Computed values

r2SCAN+SOC predicts that silicon incorporated on the carbon sublattice in Hf2PbC MAX phase (1 in 8) (remark: doubtful: it includes the strain energy of another functional's geometry) has an energy of substitution of 2.52 eV.
r2SCAN+SOC predicts that a neutral Te-on-Ge antisite in PtGeTe [Pca21] (24-atom cell, from the pure elements) (remark: doubtful: it includes the strain energy of another functional's geometry) has an E_form of 1.34 eV.
r2SCAN meta-GGA gives Ta2Mo13 [P-1] a lattice constant a of 5.252 angstrom, a b of 7.082 angstrom and a cell length c of 7.090 angstrom.
r2SCAN meta-GGA predicts that Zn substituting for Mg in MgZr2N3 [Pnma] (1 in 8) has an average DOS within approximately ±0.4 eV of the Fermi level of 0.164 states/eV per atom.
GGA-PBEsol gives an ordered Zr0.5Ti0.5O2(100) slab [P-421m] (7.1 Å film) an average nearest-neighbor distance of 1.912 angstrom, a geometric slab thickness excluding atomic radii of 6.726 angstrom and a minimum interatomic distance of 1.815 angstrom.
r2SCAN meta-GGA predicts that a neutral oxygen vacancy in Ba2LuIrO6 [Fm-3m] (30-atom cell) has an average nearest-neighbor outward relaxation at the defect site of 0.029 angstrom and a largest atomic shift in the host crystal of 0.134 angstrom.
GGA-PBEsol predicts that NaF3 [R-3m] has a mean atomic volume of 15.5 Å³/atom.
r2SCAN+rVV10 gives a neutral sulfur vacancy (site 6 of 7) in ordered Hf0.75Ti0.25S1.75Se0.25 [Cm] (36-atom cell) a total spin magnetic moment of the cell of 2 μ_B and a max. atomic spin moment m_s of 0.593 μ_B.
r2SCAN+rVV10 gives the (11-20) surface of GaPbIO6 [P312] (7.8 Å film) a calculated direct band gap of 2.192 eV.
HSE06 hybrid DFT gives Mg substituting for Sc (site 2 of 2) in YSc4AlN6 [Pmmm] (1 in 8) a calculated width of the largest electronic gap close to E_F of 1.347 eV and a calculated energy gap between occupied and unoccupied states of 0.000 eV.
r2SCAN meta-GGA gives barium incorporated on the rubidium sublattice in Rb2VCl4Br2 [I4/mmm] (1 in 8) a lattice constant a of 7.108 angstrom, a cell length c of 10.25 angstrom and a mean distance between the dopant and its 12 nearest neighbours of 3.483 angstrom.
WC predicts that SrCa2Zn5Ga4 [C2] (remark: doubtful: it includes the strain energy of another functional's geometry) has a mixing enthalpy with respect to R-3m SrCa2Zn9 and R-3m SrCa2Ga9 of -35.40 meV per atom.
HISS predicts that a NaCd2InS4(100) slab [I-42m] (9.0 Å film) has a calculated VBM–CBM gap of 2.81 eV.
r2SCAN meta-GGA predicts that a Zr2MnRh(110) slab [P4/mmm] (9.0 Å film) (remark: doubtful) has a surface energy of 1.54 J m-2.
SevenNet-0 (machine-learned potential) predicts that a Sr3Bi2O(110) slab [Cmcm] (11.3 Å film) has a surface energy of 0.43 J m-2.
N12 predicts that LiNbO3-type ZnGeO3 has a calculated width of the largest electronic gap close to E_F of 2.084 eV and a calculated energy gap between occupied and unoccupied states of 2.084 eV.